Q: What does GGA-PBEsol give for stannite Cu2MnSnSe4 in I-42m (+2% biaxial strain in the (001) plane) (remark: without LO-TO splitting)?
A: The highest Γ-point phonon frequency is 227 cm⁻¹.

Q: What does r²SCAN give for ScInS3 in R3c, rhombohedral (at the lattice parameters of ScBiS3) (remark: without LO-TO splitting)?
A: The highest Γ-point phonon frequency is 301 cm⁻¹.